Computed values

With DD-r²SCANH with spin-orbit coupling, we obtain for RbICl₄ [I4/mcm] a computed band gap of 4.15 eV.
Calculations on NaCuV2O6 [R3] with r²SCAN yield a computed band gap of 0.97 eV.